Calculated properties

Q: What does r2SCAN give for an O atom (bonded to 1 In, 1 Ga and 2 Zn; 2.67 Å from the defect) at interstitial H (charge -1; as H on metal; nearest metals Ga at 1.6 Å, In at 2.7 Å, Ga at 2.7 Å, Ga at 2.9 Å and Zn at 2.9 Å) in low-density non-crystalline InGaZnO₄ (mass density 5.24 g/cm³) (remark: such values missed their lab check; a learned potential made the glass; usually not the lowest form at this charge)?
A: The ¹⁷O quadrupolar coupling constant C_Q is -1.43 MHz and the asymmetry η_Q of the quadrupole coupling tensor is 0.75.

Task: estimate the r2SCAN with semicore states result for an O atom (bonded to 2 In, 1 Ga and 1 Zn at 1.95 to 2.27 Å) in amorphous multicomponent oxide with In, Ga and Zn cations in a mole ratio of 1:2:1 (defect-free, melt-quenched sample 2) (remark: such values missed their lab check; a learned potential made the glass; the sign means little, as η is near 1).
Answer: ¹⁷O quadrupolar coupling constant C_Q 1.94 MHz

Task: estimate the r2SCAN result for an O atom (bonded to 1 In and 2 Ga at 1.86 to 2.17 Å) in amorphous In-Ga-Zn oxide (In:Ga:Zn = 3:2:1) (defect-free, quenched sample 1) (remark: such values missed their lab check; a learned potential made the glass).
Answer: ¹⁷O quadrupolar coupling constant C_Q 5.15 MHz and asymmetry η_Q of the quadrupole coupling tensor 0.53

Q: What does r2SCAN give for an O atom (bonded to 2 In and 1 Ga; 3.01 Å from the defect) at interstitial H (charge +1; as a hydroxyl; nearest metals Zn at 2.5 Å, Zn at 2.5 Å, In at 2.7 Å, Zn at 2.7 Å and In at 3.0 Å) in amorphous multicomponent oxide with In, Ga and Zn cations in a mole ratio of 2:1:3 (remark: such values missed their lab check; a learned potential made the glass; the sign means little, as η is near 1)?
A: The ¹⁷O quadrupolar coupling constant C_Q is -4.77 MHz and the asymmetry η_Q of the quadrupole coupling tensor is 0.91.

Q: What does HSE06 on r2SCAN geometries give for an O atom (bonded to 1 Ga and 3 Zn; 3.12 Å from the defect) at an O vacancy (charge 0; the missing O was bonded to 4 Zn; nearest metals Zn at 1.7 Å, Zn at 1.8 Å, Zn at 2.0 Å, Zn at 2.1 Å and Zn at 2.8 Å) in amorphous multicomponent oxide with In, Ga and Zn cations in a mole ratio of 1:1:4 (remark: such values missed their lab check; a learned potential made the glass)?
A: The ¹⁷O quadrupolar coupling constant C_Q is 2.21 MHz.

Task: estimate the r2SCAN result for an O atom (bonded to 3 In and 1 Zn; to 4 In without the defect; 3.51 Å from the defect) at interstitial H (charge +1; as a hydroxyl; nearest metals In at 2.5 Å, In at 2.7 Å, In at 2.7 Å, Zn at 2.8 Å and Zn at 2.9 Å) in In-Zn-O in the amorphous phase (In:Zn at. ratio 1:1) (remark: such values missed their lab check; a learned potential made the glass; includes a lasting rearrangement of the glass).
Answer: ¹⁷O quadrupolar coupling constant C_Q 2.42 MHz and asymmetry η_Q of the quadrupole coupling tensor 0.53

Task: estimate the HSE06 on r2SCAN geometries result for an O atom (bonded to 1 In, 1 Ga and 2 Zn; 3.92 Å from the defect) at interstitial H (charge -1; as a hydroxyl; nearest metals Ga at 2.4 Å, Zn at 2.4 Å, Zn at 2.6 Å, Zn at 2.7 Å and Zn at 2.9 Å) in amorphous In-Ga-Zn oxide (In:Ga:Zn = 2:1:2) (remark: such values missed their lab check; a learned potential made the glass; metals trap two of the electrons, and in HSE06 such forms are almost never as stable as charge +1; includes a lasting rearrangement of the glass).
Answer: ¹⁷O quadrupolar coupling constant C_Q 2.14 MHz

Q: What does LAK on r2SCAN geometries give for an O atom (bonded to 3 In; 2.85 Å from the defect) at an O vacancy holding one H (charge -1; as H on metal; the missing O was bonded to 3 In; nearest metals In at 2.1 Å, In at 2.1 Å, In at 3.1 Å, In at 3.6 Å and Ga at 3.7 Å) in amorphous In-Ga-Zn oxide (In:Ga:Zn = 10:1:1) (remark: such values missed their lab check; a learned potential made the glass; it may ionize in a larger cell; metals trap two of the electrons, and in HSE06 such forms are almost never as stable as charge +1; includes a lasting rearrangement of the glass)?
A: The ¹⁷O quadrupolar coupling constant C_Q is 5.11 MHz.

Q: What does LAK on r2SCAN geometries give for an O atom (bonded to 1 In and 2 Ga; 3.44 Å from the defect) (the higher in coupling of 2 such) at an O vacancy (charge +2; the missing O was bonded to 1 In and 2 Ga; nearest metals Ga at 1.7 Å, Ga at 1.9 Å, In at 2.2 Å, In at 3.2 Å and Ga at 3.5 Å) in In-Ga-O in the amorphous phase (In:Ga at. ratio 1:2) (remark: such values missed their lab check; a learned potential made the glass)?
A: The ¹⁷O quadrupolar coupling constant C_Q is 5.71 MHz.

Q: What does r2SCAN give for an O atom (bonded to 2 In and 1 Ga; to 3 In and 1 Ga without the defect; 3.08 Å from the defect) at an O vacancy holding one H (charge -1; as H on metal; the missing O was bonded to 4 In; nearest metals Ga at 1.6 Å, In at 2.2 Å, In at 2.3 Å, In at 2.6 Å and In at 3.7 Å) in In-Ga-O in the amorphous phase (In:Ga at. ratio 3:1) (remark: such values missed their lab check; a learned potential made the glass; it may ionize in a larger cell; metals trap two of the electrons, and in HSE06 such forms are almost never as stable as charge +1)?
A: The ¹⁷O quadrupolar coupling constant C_Q is 3.54 MHz and the asymmetry η_Q of the quadrupole coupling tensor is 0.47.

Task: estimate the LAK on r2SCAN geometries result for an O atom (bonded to 3 In and 1 Zn; 3.06 Å from the defect) at interstitial H (charge -1; as a hydroxyl; nearest metals Zn at 2.4 Å, Zn at 2.5 Å, In at 2.7 Å, In at 2.7 Å and In at 3.5 Å) in In-Zn-O in the amorphous phase (In:Zn at. ratio 5:1) (remark: such values missed their lab check; a learned potential made the glass; it may ionize in a larger cell; metals trap two of the electrons, and in HSE06 such forms are almost never as stable as charge +1; includes a lasting rearrangement of the glass; the sign means little, as η is near 1).
Answer: ¹⁷O quadrupolar coupling constant C_Q -2.85 MHz

Q: What does HSE06 on r2SCAN geometries give for an O atom (bonded to 4 Ga; 3.22 Å from the defect) at interstitial H (charge +1; as a hydroxyl; nearest metals Ga at 2.3 Å, Ga at 2.4 Å, Ga at 2.4 Å, Ga at 2.8 Å and Ga at 3.0 Å) in amorphous Ga2O3 (remark: such values missed their lab check; a learned potential made the glass)?
A: The ¹⁷O quadrupolar coupling constant C_Q is -1.95 MHz.

Task: estimate the HSE06 on r2SCAN geometries result for an O atom (bonded to 1 In and 2 Ga; 2.72 Å from the defect) at an O vacancy (charge 0; the missing O was bonded to 2 In and 1 Ga; nearest metals In at 1.6 Å, In at 1.8 Å, In at 2.7 Å, Ga at 2.8 Å and Ga at 3.4 Å) in amorphous In-Ga-Zn oxide (In:Ga:Zn = 2:1:1) (remark: such values missed their lab check; a learned potential made the glass).
Answer: ¹⁷O quadrupolar coupling constant C_Q 4.93 MHz

Task: estimate the r2SCAN result for an O atom (bonded to 3 Ga at 1.87 to 1.98 Å) in amorphous multicomponent oxide with In, Ga and Zn cations in a mole ratio of 2:2:1 (defect-free, melt-quenched sample 2) (remark: such values missed their lab check; a learned potential made the glass).
Answer: ¹⁷O quadrupolar coupling constant C_Q 6.19 MHz and asymmetry η_Q of the quadrupole coupling tensor 0.26

Q: What does r2SCAN give for an O atom (bonded to 1 In, 1 Ga and 1 Zn at 1.95 to 2.11 Å) in amorphous In-Ga-Zn oxide (In:Ga:Zn = 4:2:3) (defect-free, quenched sample 1) (remark: such values missed their lab check; a learned potential made the glass)?
A: The ¹⁷O quadrupolar coupling constant C_Q is 4.29 MHz and the asymmetry η_Q of the quadrupole coupling tensor is 0.36.

Task: estimate the LAK on r2SCAN geometries result for an O atom (bonded to 2 In and 1 Zn; 3.09 Å from the defect) at an O vacancy holding two H (charge +2; as one H on metal and a hydroxyl; the missing O was bonded to 4 In; nearest metals In at 2.0 Å, In at 2.2 Å, In at 2.3 Å, In at 2.5 Å and Ga at 3.5 Å) in amorphous multicomponent oxide with In, Ga and Zn cations in a mole ratio of 3:1:2 (remark: such values missed their lab check; a learned potential made the glass; includes a lasting rearrangement of the glass).
Answer: ¹⁷O quadrupolar coupling constant C_Q 5.05 MHz